Formula & Space group & Theory & Remark & Result \\
\hline
tetragonal HfZrTa2Si2 & I4mm & PET-MAD-S 1.6 (machine-learned potential) & without LO-TO splitting & highest phonon wavenumber at q = 0 (without LO–TO splitting) 349 cm^-1 \\
monoclinic TlGaO2Cl2 & C2/c & SCAN+rVV10 & - & effective mass of electrons 0.29 m₀ \\